PBEsol run on trigonal PbGe₂Si₅ (P3m1) (remark: without LO-TO splitting) finished: maximum zone-center phonon frequency (no LO-TO splitting) = 461 cm⁻¹
B3LYP run on rhombohedral PbBi₂S₄ (R3̄m) finished: computed direct band gap = 1.833 eV
MACE-MPA-0 (machine-learned potential) run on trigonal AlGa₃N₂P₂ (P3m1), in the unit cell of AlGa₃N₂As₂ finished: lowest zone-center optical phonon frequency (negative if imaginary) = 66.36 cm⁻¹
LDA run on AlB2-type CaSi2 (P6/mmm) finished: lowest zone-center optical phonon frequency (negative if imaginary) = -59.02 cm⁻¹
PBEsol run on cubic La₃GaO (Pm3̄m), in the unit cell of La₃AlO finished: D(E) averaged from about 0.2 eV below to about 0.2 eV above EF = 0.598 states/eV per atom
HSE06 run on hexagonal CsAgS (P6̄m2) finished: computed direct band gap = 1.562 eV
LDA run on cubic NbRu₂Ga (Fm3̄m), in the unit cell of VRu₂Ga finished: D(E) averaged from about 0.2 eV below to about 0.2 eV above EF = 0.091 states/eV per atom
PBEsol run on orthorhombic PdRh₂ (Immm) finished: Hill-averaged Poisson ratio = 0.297, longitudinal sound velocity vl (polycrystalline) = 5.854 km/s, transverse acoustic velocity vT in polycrystalline form = 3.147 km/s, Debye temperature from elastic constants = 435.8 K